{"compound": "polar orthorhombic HfO2", "space_group": "No. 29", "system": "scandium-silicon pair (Sc(Hf)–Si(Hf)), charge -2, spin 1/2, about C1 symmetry, nucleus: O with 1 Si at 1.68 Å and 2 Hf at 2.17 to 2.22 Å, 1.68 Å from the atom with the most spin", "method": "DD-PBE0 on HSE06 geometries", "remark": "the electron may be partly the host's own", "isotropic ¹⁷O hyperfine constant A_iso [MHz]": -68.1, "electron–nuclear dipolar coupling constant T for ¹⁷O (A∥ = A_iso + 2T) [MHz]": -10.8, "atomic spin population (Voronoi partitioning) [electrons]": 0.067}